{"formula": "first TS of HF₂⁻ cleaving the Si–O bond of Si(OSiH₃)₃–OSiH₃, a SiO₂ cluster, with NH₄⁺ present, in aqueous solution", "case": "3 further explicit waters, etchant at 1 mol/L, its parts already together, associative path; at this point: Si-F forms", "xc": "B3LYP-D4/C-PCM", "internuclear distance of the scissile Si–O bond to the leaving group [Å]": 1.645, "magnitude of the imaginary wavenumber [cm-1]": 130, "r(Si–F, forming) [Å]": 2.211, "forming bond–leaving group bond angle [deg]": 81}
{"formula": "the intermediate in the aqueous cleavage of the Si-O bond of Si(OH)3-OSi(OH)3 (a cluster model of SiO2) by H3PO4", "case": "no further explicit waters, etchant at 1 mol/L, associative path; at this point: adduct", "xc": "B3LYP-D4/C-PCM", "internuclear distance of the scissile Si–O bond to the leaving group [Å]": 2.061}
{"formula": "second intermediate in the aqueous cleavage of the Si-O bond of SiF3-OHf(OH)3 (a cluster model of a silicate of Hf) by HF with H3O⁺", "case": "3 further explicit waters, etchant at 1 mol/L, its parts already together, associative path; at this point: adduct", "xc": "B3LYP-D4/C-PCM", "internuclear distance of the scissile Si–O bond to the leaving group [Å]": 1.701}
{"formula": "intermediate in the aqueous cleavage of the Si-O bond of SiH3-OH by water", "case": "3 further explicit waters, in pure water, associative path; at this point: adduct", "xc": "B3LYP-D4/C-PCM", "internuclear distance of the scissile Si–O bond to the leaving group [Å]": 1.847}
{"formula": "first TS in the aqueous-phase, H₃PO₄-promoted hydrolysis of the Si-O bond of SiGe modeled as the cluster Si(GeH₃)₃-OH", "case": "3 further explicit waters, etchant at 1 mol/L, associative path; at this point: Si-O forms and 2 H transfers", "xc": "B3LYP-D4/C-PCM", "internuclear distance of the scissile Si–O bond to the leaving group [Å]": 1.823, "magnitude of the imaginary wavenumber [cm-1]": 321, "r(Si–O, forming) [Å]": 2.520, "forming bond–leaving group bond angle [deg]": 176}
{"formula": "third intermediate in the aqueous cleavage of the Si-O bond of Si-OH at a corner of the cage Si4O6, whose other corners bear H (a cluster model of SiO2) by water (helped by H3PO4)", "case": "3 further explicit waters, etchant at 1 mol/L, associative path; at this point: adduct", "xc": "B3LYP-D4/C-PCM", "internuclear distance of the scissile Si–O bond to the leaving group [Å]": 1.858}
{"formula": "the first transition state in the aqueous cleavage of the Si-O bond of Si(OH)3-OB(OH)2 (a cluster model of borosilicate glass) by OH⁻ with N(CH3)4⁺", "case": "3 further explicit waters, etchant at 1 mol/L, its parts already together, associative path; at this point: Si-O forms and 2 H transfers", "xc": "B3LYP-D4/C-PCM", "internuclear distance of the scissile Si–O bond to the leaving group [Å]": 1.713, "magnitude of the imaginary wavenumber [cm-1]": 387, "r(Si–O, forming) [Å]": 2.127, "forming bond–leaving group bond angle [deg]": 176}
{"formula": "the second transition state in the aqueous cleavage of the Si-O bond of Si(CH3)3-OH (a cluster model of a low-k organosilicate) by OH⁻", "case": "3 further explicit waters, etchant at 1 mol/L, associative path; at this point: Si-O breaks", "xc": "B3LYP-D4/C-PCM", "internuclear distance of the scissile Si–O bond to the leaving group [Å]": 2.319, "magnitude of the imaginary wavenumber [cm-1]": 113}
{"formula": "first intermediate in the aqueous cleavage of the Si-O bond of Si(OH)3-OB(OH)3⁻ (a cluster model of borosilicate glass) by HF with H3PO4", "case": "3 further explicit waters, etchant at 1 mol/L, its parts already together, associative path; at this point: adduct", "xc": "B3LYP-D4/C-PCM", "internuclear distance of the scissile Si–O bond to the leaving group [Å]": 1.722, "new-bond length d(Si–F) [Å]": 1.747, "angle θ between the newly formed bond and the bond to the leaving group (LG) [deg]": 177}
{"formula": "third transition state in the aqueous cleavage of the Si-O bond of Si(OH)3-OC2H5 (a cluster model of deposited SiO2) by water", "case": "3 further explicit waters, in pure water, associative path; at this point: 2 H transfers", "xc": "B3LYP-D4/C-PCM", "internuclear distance of the scissile Si–O bond to the leaving group [Å]": 1.796, "magnitude of the imaginary wavenumber [cm-1]": 699}
{"formula": "second transition state in the aqueous cleavage of the Si-O bond of Si(OH)3-OC(O)CH3 (a cluster model of deposited SiO2) by OH⁻", "case": "3 further explicit waters, etchant at 1 mol/L, associative path; at this point: Si-O breaks", "xc": "B3LYP-D4/C-PCM", "internuclear distance of the scissile Si–O bond to the leaving group [Å]": 2.206, "magnitude of the imaginary wavenumber [cm-1]": 127}
{"formula": "second intermediate in the aqueous cleavage of the Si-O bond of Si(CH2CH2CF3)(OH)2-OSiH3 (a cluster model of a low-k film or a silane's monolayer) by water (helped by H3PO4)", "case": "3 further explicit waters, etchant at 1 mol/L, associative path; at this point: adduct", "xc": "B3LYP-D4/C-PCM", "internuclear distance of the scissile Si–O bond to the leaving group [Å]": 1.826}